* clean Rh(111) surface, surface Rh atom (bonded to 9 Rh, and to C and Si of the adsorbate; 0.2 Å above the adsorbate-free surface's top heavy atom; one of 2 alike) beside reacted SiMe3(NHSiMe3) (split into C4H13NSi2 (on Rh) and 2 × CH3 (on Rh)), at a coverage of 1.01/nm²: RPBE ΔSCF on r²SCAN+rVV10 geometries (remark: its lab check passed, but had no case like this; other products may be lower) Rh 3d5/2 BE (vs. EF, one-point calibration to experiment) 307.30 eV, rhodium 3d5/2 core-electron binding energy shift (ΔCEBE) from the same level in the substrate 0.08 eV